Computed values

compound	symmetry	case	theory	remark	result	measured
WMoSeTe3	P3m1	-	rev-vdW-DF2	-	volume per atom 24 A^3/atom	-
MgSc2SiO6	P-6m2	on the lattice of MgIn2SiO6	DFT-HSE06	-	calculated lowest direct band-gap energy E_dir 3.112 eV	-
gallium(III) antimonide	#166	-	DFT-r2SCAN	-	volume per atom 29 A^3/atom	-
intermetallic Al3Ni2	#166	+1% uniaxial strain along [0001]	DFT-PBE	-	avg. transverse strain ε_T -0.349 %	-
δ-iron monoselenide	-	+0.75% biaxial strain in the (0001) plane	DFT-PBE	-	net magnetic moment μ 1.2 μ_B/atom	-
cubic monostrontium ruthenate	#221	-	DFT (LDA)	not the ground state	net magnetic moment μ 0.2 μ_B/atom	SrRuO3 (orthorhombic perovskite, Pnma): saturation moment per atom = 0.28 μB
magnesium cadmium zinc telluride (Mg3CdZn2Te6)	#156	-	DFT-r2SCAN	-	enthalpy of formation -0.8 eV atom⁻¹	-
SrPbTi2O6	I-42m	+1.5% biaxial strain in the (001) plane	DFT-PBEsol	-	lattice strain Δd/d_0 of the (001) planes -1.107 %	-
AsTaO4	#65	-	PET-OMAD-S+D3(BJ) (machine-learned potential)	-	volume per atom 12 A^3/atom	-
GaB5N6	#189	-	GFN1-xTB (tight binding)	doubtful: it relaxed to a cell whose proportions differ from the given one's by over 8%	harmonic mean of the directional hole effective masses 1.263 m_e	-
strontium nitride fluoride	#166	-	PET-MAD-S 1.6 (machine-learned potential)	-	incompressibility 57 GPa	-
zirconium tin carbide (ZrSn3C4)	#215	+0.5% uniaxial strain along [001]	DFT (LDA)	doubtful: it includes the strain energy of another functional's geometry	energy difference ΔE with respect to the unstrained lattice 0.555 meV per atom	-
Al3As2Sb	#44	-	DFT (LDA)	-	arithmetic mean of the Voigt and Reuss shear moduli 38.69 GPa; VRH-averaged elastic modulus E 97.40 GPa	-
SnC2O6	#21	-	DFT-PBEsol	-	enthalpy of formation -0.9 eV atom⁻¹	-
hexagonal CsMgCl3	P63/mmc	-	PET-OMAD-S (machine-learned potential)	-	volume per atom 28 A^3/atom	-
W4S5Se3	Pm	+1% biaxial strain in the (001) plane	GFN1-xTB (tight binding)	-	harmonic mean of the directional hole effective masses 0.703 m_e; energy difference ΔE with respect to the unstrained lattice 2.462 meV per atom; mean biaxial stress (tension positive) 2.185 GPa	-